PET-OMAD-S (machine-learned potential) gives Ta5Au (C2/m) a V/N of 17.5 Å^3/atom. PET-OMat-S (machine-learned potential) predicts that FePb2AsO6 (Fm-3m) (remark: not the ground state) has a V/N of 12.1 Å^3/atom.